Computed values

clean Si(001)-2×1, band of the P-H stretch of PH2 bonded to Si (2 modes per cell) at the reacting site after the step PH3(g) → PH2* + H* (at the two atoms of one dimer (bare Si and bare Ge)), 2.4 nm² cell by r2SCAN+rVV10 (remark: not checked against measurements; this method's intensities are noisy on Si and Ge, and weak ones by twofold or more; the product may have lower forms) -> infrared intensity I$_{⊥}$ (per cell, field perpendicular to the surface plane) 3.2 km/mol
gaseous Si(OH)(OtBu)2⁺, singlet, cation of: bis(tert-butoxo)(hydroxo)silicon by ωB97X-D3(BJ) -> length of the shortest bond between central Si and ligand O 1.555 Å, longest Si(center)–O(ligand) distance 1.585 Å, min ∠O-Si-O 118 °, largest ∠O–Si–O 123 °
cubic C in #227, Fe interstitial (Fe$_\text{i}$), neutral defect with 2 unpaired electrons by HSE06 (partly with r2SCAN force constants) + T-matrix and Boltzmann transport (remark: the same calculation in r2SCAN missed its lab check; leaves out scattering by the defect's spin or reorientation; from a small supercell, whose images affect the defect strongly) -> lattice thermal conductivity κ$_{L}$ (300 K, 1e17 defects/cm³) 2580 W/(m·K), κ$_{L}$ at 300 K with 1 × 10¹⁸ defects/cm³ 2300 W/(m·K), κ$_{lat}$(300 K) at a defect concentration of 1×10¹⁹ cm⁻³ 1320 W/(m·K), lattice thermal conductivity (LTC) with 1 × 10^20 defects/cm^3 at T = 300 K 422 W/(m·K)
HfZrO4 in Pc, vacancy of Hf next to a vacancy of O, an ordered alloy, in its lowest form at each charge by DFT (r2SCAN) (remark: not checked against measurements) -> Ω$_{rel}$ for q = -3 with E$_{F}$ at the valence-band maximum 7.1 Å³, relaxation volume for q = -3, E$_{F}$ at the CBM 0.8 Å³
α-quartz SiO$_{2}$, Li interstitial (Li$_\text{i}$), total spin moment of 1 μB in the 0 charge state and 0 μB in the -1 charge state by DFT (r2SCAN) (remark: one charge is never the lowest (negative U); this method missed its lab check) -> E(0/−1) - E$_{VBM}$ 5.26 eV, E$_{CBM}$ - E(0/−1) 1.35 eV
a-InGaZnO$_{4}$ (low density, 5.24 g/cc), O atom (bonded to 2 In and 1 Ga; 2.99 Å from the defect) at an O vacancy holding one H (charge -1; as H on metal; the missing O was bonded to 2 In and 1 Ga; nearest metals Ga at 1.8 Å, In at 2.2 Å, In at 2.5 Å, Ga at 3.2 Å and In at 3.5 Å) by DFT (r2SCAN) (remark: such values missed their lab check; a learned potential made the glass; metals trap two of the electrons, and in HSE06 such forms are almost never as stable as charge +1; includes a lasting rearrangement of the glass) -> ¹⁷O quadrupolar coupling constant C_Q 5.27 MHz, asymmetry η$_{Q}$ of the quadrupole coupling tensor 0.72
clean (111) surface of iridium, Zr atom (bonded to 3 N and 5 C) of intact adsorbed ZrCp(NMe2)3, at a coverage of 0.98/nm² by r2SCAN ΔSCF on r2SCAN+rVV10 geometries (remark: its lab check passed, but had no case like this; its calibration, in a metal, may not carry over; at best metastable, as a reacted form is lower; less sure for a transition metal in a compound) -> Zr 3d5/2 core-level binding energy relative to E$_{F}$ (calibrated against one experimental peak) 180.66 eV
gaseous RhF3, name: rhodium trifluoride by ωB97X-D3(BJ) -> harmonic frequency ω_1 (of 6 modes, lowest first) 91 cm⁻¹, harmonic frequency ω_2 (of 6 modes, lowest first) 178 cm⁻¹, harmonic frequency ω_3 (of 6 modes, lowest first) 203 cm⁻¹, harmonic frequency ω_4 (of 6 modes, lowest first) 617 cm⁻¹, harmonic frequency ω_5 (of 6 modes, lowest first) 685 cm⁻¹, harmonic frequency ω_6 (of 6 modes, lowest first) 704 cm⁻¹
a-MoO$_{3}$ surface (4.1 OH nm⁻²) representing the native oxide of molybdenum, (cyclopentadienyl)tris(dimethylamido)hafnium adsorbed, 1.46 nm² slab cell, gas phase at 10 Pa by transition-state theory on optB88-vdW//r2SCAN+rVV10 (remark: not checked against measurements; an electron probably moves on adsorption; its electronic state is in doubt; one patch of a glass that a learned potential made) -> log₁₀ of the equilibrium fractional surface coverage of the undissociated molecule at 250 °C, reactions excluded -4.6
reaction of HBr with Ga(OH)$_{2}$(H$_{2}$O)–NHGa(OH)$_{2}$(H$_{2}$O) (model compound for GaN) that cleaves the Ga–N linkage in aqueous solution, pathway with the new ligand coordinating to the metal first, 3 additional explicit waters, preformed etchant complex at 1 mol/L by r2SCAN-D4/SMD//B3LYP-D4 (remark: this method missed its lab check; the metal has fewer neighbors than in many solids, so may react far more easily than its film; the metal may hold too few waters; ωB97M-V's barriers on metals are below measured ones; forms with a further bridge, which can be much lower, were left out) -> ΔG‡(25 °C, largest rise from reactants or any earlier minimum) 57.2 kJ mol⁻¹, log10 of the reaction rate per bond in 1/s from the Eyring equation at 25 °C with the preassociated etchant complex at 1 M 2.8
aqueous oxidation of the Si-P bond of SiH2(OH)-PH2 (a cluster model of phosphorus-doped silicon) by peracetic acid, stepwise oxidation mechanism, 3 additional explicit waters, etchant concentration 1 mol/L by ωB97M-V/C-PCM//B3LYP-D4 (remark: this method missed its lab check; in ωB97M-V/SMD it lies below a neighboring minimum, so is no barrier from that side) -> Gibbs energy of the fifth transition state relative to the separated reactants (Si-P breaks and 2 H transfers, 25 °C) -296.6 kJ/mol
Rh/Rh(111), single adatom at an A-type step with alternating Rh and W edge atoms by RPBE (remark: the added element's arrangement is assumed) -> energy at the lower step edge relative to the terrace -1.428 eV
ferroelectric Pca2_1 Hf$_{0.5}$Zr$_{0.5}$O$_{2}$(111) film sandwiched between Ru(0001) electrodes under short-circuit conditions, 6 cation planes thick, ordered alloy, hcp Ru strained to fit the film, abrupt single-domain model, polarization counted from cubic fluorite, with 1 O removed for each outermost cation at its top interface, polarized away from the top interface by TASK on r2SCAN+rVV10 geometries (remark: not checked against measurements) -> top-interface CBO shift from the stoichiometric-interface value -0.33 eV
Zn-site Ti with added H close to the a-Al$_{2}$O$_{3}$/a-InGaZn$_{4}$O$_{7}$ interface, 2.3 Å into the a-InGaZn$_{4}$O$_{7}$ from interface 1 by HISS (remark: one site in one model; a metastable level in HSE06; the glass itself may hold the carrier; includes a wider rearrangement of the stack; the same calculation in HSE06 missed its lab check) -> E(+3/+2) − E$_{V}$, with E$_{V}$ of amorphous InGaZn$_{4}$O$_{7}$ 2.75 eV
gaseous Zn(GeH3)Cl, name: chloro(germyl)zinc by B2GP-PLYP-D3(BJ)//ωB97X-D3(BJ) (remark: not checked against measurements) -> IE_v 10.36 eV, adiabatic ionisation potential (AIP) 9.69 eV, adiabatic EA 0.64 eV, first VDE of the corresponding monoanion 1.65 eV
antipolar orthorhombic Pbca ZrO$_{2}$, epitaxially strained to the (001) plane of the polar phase at 0% biaxial strain, in its own lowest-energy orientation by DFT (LDA) (remark: not checked against measurements) -> ΔE relative to the polar Pca2_1 film -13.0 meV per formula unit
an isolated pair of neutral Fe and Br atoms, lowest electronic state found, relative to the separate atoms by scalar-relativistic PBE0 (remark: not checked against measurements) -> interaction energy ΔE$_{int}$ at 0.6 Å 826.3 eV, interaction energy ΔE$_{int}$ at 0.7 Å 485.9 eV, interaction energy ΔE$_{int}$ at 0.8 Å 290.5 eV, interaction energy ΔE$_{int}$ at 0.9 Å 174.5 eV, interaction energy ΔE$_{int}$ at 1 Å 106.5 eV, interaction energy ΔE$_{int}$ at 1.1 Å 66.68 eV
gas-phase dissociative ionization e⁻ + AsPhCl2 → AsCl2 + Ph⁺ + 2 e⁻ by PBE0-D3(BJ)//ωB97X-D3(BJ) (remark: not checked against measurements) -> minimum energy thermochemically required for the reaction at 0 K 11.27 eV
V_N near the interface of coherently strained Al$_{0.25}$Ga$_{0.75}$N on GaN(0001), 3.6 Å into GaN from interface 2, N-polarity (000$\bar{1}$) face of GaN touching Al$_{0.25}$Ga$_{0.75}$N, 4 bonds to Ga by hybrid DFT (HSE06) (remark: one site in one model) -> total spin magnetisation in charge state 0 1 μ_B, shortest distance between Ga atoms on opposite sides of the vacancy, charge state 0 2.93 Å, Hirshfeld spin moment of the Ga atom carrying the most spin, charge state 0 0.16 μ_B
amorphous InGaZnO_x (In/Ga/Zn molar ratio 1/2/1), O atom (neighbours Zn at 1.99 Å (which has 5 O), In at 2.07 Å (5 O), In at 2.10 Å (6 O); 3.23 Å from the defect) at an O vacancy (charge +1; the missing O was bonded to 1 In and 2 Ga; nearest metals Ga at 1.7 Å, In at 2.0 Å, Ga at 2.4 Å, Zn at 2.7 Å and Ga at 3.6 Å) by HSE06 on r2SCAN geometries (remark: not checked against measurements; a learned potential made the glass; this form is never the stable one in HSE06) -> isotropic component of the ¹⁷O hyperfine tensor -26.4 MHz, ¹⁷O hyperfine tensor eigenvalue closest to zero -17.7 MHz, oxygen-17 principal hyperfine parameter A of intermediate magnitude -18.1 MHz, ¹⁷O hyperfine principal value (largest in magnitude) -43.3 MHz
•Si≡C_3 centre near the polar-face 4H-SiC/SiO$_{2}$ interface, 0.8 Å into the 4H-SiC from interface 1, the Si face, (0001), of 4H-SiC against SiO2, total charge 0, reaction: Si• + HCl → Si-Cl + H by DFT (r2SCAN) (remark: one path at one site in one model; the released atom ends up bonded, not free; the reactants have a lower arrangement; not checked against measurements) -> activation energy of the forward reaction 1.36 eV, reaction energy (negative = exothermic) -1.07 eV
Mo2C in Pbcn, Co migration by the vacancy mechanism, on Mo's site, paired with a vacancy of Mo, axes a < c < b by PBEsol on r2SCAN geometries (remark: not checked against measurements; a lower path may be missing; activation energies built on it missed their lab check) -> migration energy along [001] 2.68 eV, upper bound on the migration barrier within the (010) plane 2.98 eV, maximum saddle-point energy of the dopant-moving jumps, with the lowest dopant–vacancy pair as zero 2.09 eV
fcc Ag Σ99 [1$\bar{1}$0](771) symmetric tilt grain boundary by DFT (r2SCAN) (remark: not checked against measurements) -> ideal brittle fracture energy of the perfect lattice on the GB planes 2.15 J m-2
Ba-alloyed RP Sr$_{2}$TiO$_{4}$ (2 Sr → Ba per 4 f.u.), lowest arrangement found, stress-free, space group Pmma by r2SCAN+rVV10 (remark: not checked against measurements) -> theoretical band-gap energy 2.4 eV
rutile SnO$_{2}$ in #136, Ru-on-Sn substitution (RuSn), at the chemical-potential limit giving the lowest formation energy, Δμ(Ru) = -1.39 eV, Δμ(Sn) = -3.41 eV (elemental references) by r2SCAN with HSE06 band edges (remark: not checked against measurements) -> defect formation energy at the valence band maximum (q = +2) -1.78 eV, defect formation energy at the valence band maximum (q = +1) -1.35 eV, defect formation energy at the valence band maximum (q = 0) 0.36 eV, defect formation energy at the valence band maximum (q = -1) 3.77 eV, ΔH$_{f}$ (E$_{F}$ = E$_{VBM}$ + E$_{g}$/2) 0.08 eV
reaction Ni(tmeda)* → Ni(CH3N(CH3)CH2CHN(CH3)CH3)* + H* on Al/Ni-terminated NiAl(110), tmeda: tetramethylethylenediamine by r2SCAN+rVV10//rev-vdW-DF2 (remark: the same calculation in rev-vdW-DF2 missed its lab check; the barrier may be too low, as DFT didn't follow the whole path) -> energy barrier for the surface reaction from the adsorbed initial state 1.19 eV
w-Al$_{0.75}$Sc$_{0.25}$N with 12.5% Zr and 4.17% compensating vacancies on the cation sublattice, fully relaxed, single Al$_{28}$Sc$_{12}$Zr$_{6}$N$_{48}$ SQS by DFT (PBEsol) (remark: the same calculation in r2SCAN+rVV10 missed its lab check) -> basal-plane high-frequency permittivity ε$_{∞}$,11, 3 ∥ c 5.79, high-frequency dielectric constant parallel to the c axis 6.15
silicon-rich amorphous SiN:H network in which H makes up 13% of the atoms (Si$_{52}$N$_{56}$H$_{16}$ cell), reaction Si-H + H2O → Si-OH + H2 of one molecule with one Si-H bond, at one 1.48 Å bond picked as typical, with the attacked Si bonded to 1 H and 3 N, and the leaving H to 1 Si, in the product by r2SCAN+rVV10 (remark: the glass is a bond-switching model) -> separation between the Si under attack and the incoming molecule's O 1.64 Å
gas-phase CO⁺ formation via e⁻ + FeH(CO)$_{3}$ → FeH(CO)$_{2}$ + CO⁺ + 2e⁻ by ωB97M-V//ωB97X-D3(BJ) (remark: not checked against measurements; a ground state's spin is unsure) -> minimum energy thermochemically required for the reaction at 0 K 15.52 eV
Ti(CH3NCH2)(N(CH3)2) adsorbed on Si/Ti-terminated C54-TiSi2(131) (axes a < b < c) by optB88-vdW//rev-vdW-DF2 (remark: the same calculation in rev-vdW-DF2 missed its lab check) -> formation energy ΔE$_{f}$ with respect to solid titanium and gaseous CH$_{4}$, NH$_{3}$ and H$_{2}$ 0.08 eV
Al7BN8 in Cm, Ta on B's site, an ordered alloy by r2SCAN with HSE06 band edges (remark: such peaks were too low in GaN) -> luminescence band maximum for radiative capture of a hole by the defect with charge +1 2.31 eV
rs-GaN with 12.5 cation% Mg and 12.5 cation% Zr, fully relaxed, single Ga$_{36}$Mg$_{6}$Zr$_{6}$N$_{48}$ SQS by r2SCAN+rVV10 -> cell volume per cation 19.72 Å³